crystal	space group	system	theory	E_surf [J m-2]
cyclododecasulfur (sulphur)	-	(013)-oriented surface	r2SCAN+rVV10	0.1
Ga4P3N	Amm2	(100) surface	r2SCAN+rVV10	0.8
(0001)-oriented GeP2S6 surface	No. 146	-	r2SCAN+rVV10	0.1
(010)-oriented Al10Fe2Th surface	No. 63	-	r²SCAN	1.3
(111)-oriented Ru3ThC surface	No. 221	-	r²SCAN	2.1
(110)-oriented Sn5Ce3 surface	No. 63	-	r²SCAN	0.8
(001)-oriented Cr3Mo surface	No. 63	-	r²SCAN	2.7
(001)-oriented AlGa2P3 surface	No. 119	-	r²SCAN	1.2
CaCu6In6	Immm	(100) surface	r²SCAN	0.9
(210)-oriented SnPb2Au surface	No. 121	-	r2SCAN+rVV10	0.6
Y2B4C	Pbam	(100) surface	r²SCAN	1.5
Ga4GeAs2Te	I-42m	(102) surface	r2SCAN+rVV10	0.8
(112)-oriented GaMnCuS3 surface	No. 8	-	r²SCAN	0.6
Ca2GeO4	Pnma	(121) surface	r²SCAN	1.1
Ba4ZrO6	R-3c	(10-10) surface	r²SCAN	0.8
(001)-oriented BiGa2P surface	No. 122	-	r²SCAN	0.7
(211)-oriented PbCo2Zr2 surface	No. 127	-	r²SCAN	1.7
(010)-oriented bismuth niobate surface	No. 60	-	r2SCAN+rVV10	0.6
LaNiCuSn2	P4/nmm	(112) surface, no spin	r²SCAN	1.1
(001)-oriented SnCs2Se3 surface	No. 12	-	r2SCAN+rVV10	0.2
(310)-oriented CdCa3O4 surface	No. 221	-	r²SCAN	1.1
(100)-oriented InSb3Se6 surface	No. 11	-	r2SCAN+rVV10	0.2
(112)-oriented CuPr2Si2 surface	No. 12	-	r²SCAN	1.1
K2SrP4O12	I-4	(112) surface	r²SCAN	0.4